Computed values

* Al in Fm-3m, pair of boron and nitrogen interstitials, supercell of 108 sites, pair distance 3.27 Å, 1 shared host neighbour, B with 6 and N with 4 neighbouring Al: DFT (r2SCAN) change in relaxation volume upon pair formation -0.2 Å3, greatest distance moved by a host atom 0.21 Å, B Bader charge -3.62 e, shortest B-Al interatomic distance 2.11 Å, N Bader charge -2.46 e, shortest N-Al interatomic distance 1.85 Å
* the reaction W((CH3)3CN)(N(CH3)2)2* → W(N(CH3)2)2* + (CH3)3CN* on Si-terminated tetragonal WSi2(112): optB88-vdW//rev-vdW-DF2 (remark: the same calculation in rev-vdW-DF2 missed its lab check) activation energy (E_a) relative to the adsorbed reactant state 1.18 eV